First-principles data

GGA-PBEsol predicts that YAl5N6 [#12] has an electron band mass of 0.36 mₑ.
r²SCAN predicts that Y6Sc4InGaN12 [#12] has an electron band mass of 0.31 mₑ.
rev-vdW-DF2 predicts that a sheet of MnPtS4 [P2/m] (1 layer) (remark: doubtful) has an electron band mass of 0.99 mₑ.
PBE+rVV10L+U gives Zn6Se3Te2S [P1] an electron band mass of 0.09 mₑ.
mBJ predicts that Cs2PdF6 [#225] has an electron band mass of 7.37 mₑ.
r²SCAN predicts that Zn3CdO4 [#215] has an electron band mass of 0.13 mₑ.
GGA-PBEsol gives GeSnSiN4 [#6] an electron band mass of 0.28 mₑ.
r2SCAN+rVV10 gives an atomically thin sheet of BiScSTe2 [#160] (layer number N = 1) an electron band mass of 0.17 mₑ.
LDA gives YNbO4 [P2/c] an electron band mass of 1.86 mₑ.
r2SCAN+rVV10+SOC gives Cd6SeS5 [#157] an electron band mass of 0.15 mₑ.
rSCAN predicts that YAlO3 [R32] has an electron band mass of 0.53 mₑ.
PBE+rVV10L predicts that Ge2SSe [#26] (remark: doubtful) has an electron band mass of 0.33 mₑ.
GGA-PBE gives AlGaO3 [#161] an electron band mass of 0.35 mₑ.
GGA-PBE gives RbYCdAs2 [#36] an electron band mass of 0.34 mₑ.
revPBE gives HfTiS4 [Pc] an electron band mass of 0.87 mₑ.
LDA predicts that Cs4SnGeCl12 [#166] has an electron band mass of 0.60 mₑ.
GGA-PBE gives Si3GeO8 [#5] an electron band mass of 0.62 mₑ.
GGA-PBEsol gives Ga4AlAs5 [#82] an electron band mass of 0.04 mₑ.
r2SCAN+rVV10 predicts that SnPbSi3Ge5 [#1] (remark: doubtful) has an electron band mass of 0.12 mₑ.
PBE+D3(BJ) gives MoSeTe [#160] an electron band mass of 0.52 mₑ.
GGA-PBEsol gives In2ClI [#12] an electron band mass of 0.19 mₑ.
LDA predicts that Ba4I5Cl3 [#6] has an electron band mass of 0.64 mₑ.
LDA gives MgHgSe2 [#115] an electron band mass of 0.06 mₑ.
LDA predicts that Mo3S4Se2 [Cm] (remark: doubtful) has an electron band mass of 0.59 mₑ.